Simulation summary

Li3RhH6 in Pnma, (100) surface, ending in Li over LiH2; r²SCAN; isotropic surface stress f (tensile positive) 0.3 N/m
CoNi7Si8 in P-1, (001) surface, ending in Ni4Si4 over CoNi3Si4; r²SCAN; isotropic surface stress f (tensile positive) -0.3 N/m
(-111) BiTe2Br4 surface in P-1, Br-terminated, with Br and Br beneath; r2SCAN+rVV10; isotropic surface stress f (tensile positive) 0.2 N/m
(110) intermetallic Ca2RhCuIn surface in Imm2, terminated by half a layer of In, with Ca beneath; r²SCAN; isotropic surface stress f (tensile positive) 1.2 N/m
(101) intermetallic YbGa2Al2 surface in I4/mmm, terminated by half a layer of Yb, with Al beneath; r²SCAN; isotropic surface stress f (tensile positive) 0.5 N/m
barium gold scandium telluride BaAuScTe3 in P21/m, (10-1) face, Ba-terminated, with Te beneath; r2SCAN+rVV10; isotropic surface stress f (tensile positive) -0.4 N/m
(10-10) intermetallic PdPt3Cu2 surface in P-3m1, terminated by Pt (out of PtCu), with Cu (out of PtCu) and PdPt beneath; r²SCAN; isotropic surface stress f (tensile positive) 2.4 N/m
(001) intermetallic Ca2Pd2Ga surface in C2/c, terminated by half a layer of Ga, with Ca beneath; r²SCAN; isotropic surface stress f (tensile positive) 1.1 N/m
(101) AuPS4 surface in P-1, S-terminated, with 2 S beneath; r2SCAN+rVV10; isotropic surface stress f (tensile positive) -0.1 N/m
(100) Sc7GeS5 surface in Cmcm, Sc7GeS5-terminated, with Sc7GeS5 beneath; r²SCAN; isotropic surface stress f (tensile positive) 0.3 N/m
yttrium silver tin selenide YAgSn2Se4 in P2/m, (10-1) face, terminated by half a layer of AgSnSe2, with YSnSe2 beneath; r2SCAN+rVV10; isotropic surface stress f (tensile positive) -0.3 N/m
(100) intermetallic ZrTi3Cu2 surface in P4mm, terminated by half a layer of Ti2Cu, with ZrTiCu beneath; r²SCAN; isotropic surface stress f (tensile positive) 2.4 N/m